CuAu-I ordered In0.5Ga0.5As (space group P-4m2, No. 115), S substitutional on As paired with an In vacancy defect, In and Ga in alternate (001) planes (the real alloy is mostly random), charge -2, atom: As with 2 Ga at 2.45 Å and 1 In at 2.61 Å, 2.2 Å from the defect by PBEsol ΔSCF on r2SCAN geometries (remark: such values missed their lab check; one k-point can split like atoms by about 0.3 eV) => core-level As 3d binding-energy shift (relative to the perfect crystal) -0.84 eV